Calculated properties

An In–Nb defect pair (InHf–NbHf) in monoclinic HfO2 in P21/c (total magnetic moment 0 μB for q = 0 and 1 μB for q = -1) was studied in DD-r²SCAN (remark: such values missed their lab check), where its Franck–Condon relaxation energy in charge state 0 after a vertical transition from charge state -1 equals 0.95 eV, its Huang-Rhys parameter for charge state 0, from the relaxed geometry of charge state -1 equals 15, its effective phonon energy ħΩ in charge state 0, along the 0/-1 configuration coordinate equals 57 meV, its Franck–Condon relaxation energy in charge state -1 after a vertical transition from charge state 0 equals 0.97 eV, its Huang-Rhys parameter for charge state -1, from the relaxed geometry of charge state 0 equals 16 and its effective phonon energy ħΩ in charge state -1, along the 0/-1 configuration coordinate equals 56 meV.

Within r2SCAN meta-GGA, a Sn-for-Al substitution (SnAl) in sapphire (Al2O3) (total magnetic moment 0 μB for q = +1 and 1 μB for q = 0) (remark: one charge is never the lowest (negative U); such values missed their lab check) is found to have a Franck–Condon relaxation energy in charge state +1 after a vertical transition from charge state 0 of 1.75 eV, a Huang-Rhys parameter for charge state +1, from the relaxed geometry of charge state 0 of 35, an effective phonon energy ħΩ in charge state +1, along the +1/0 configuration coordinate of 43 meV, a Franck–Condon relaxation energy in charge state 0 after a vertical transition from charge state +1 of 1.71 eV, a Huang-Rhys parameter for charge state 0, from the relaxed geometry of charge state +1 of 34 and an effective phonon energy ħΩ in charge state 0, along the +1/0 configuration coordinate of 43 meV.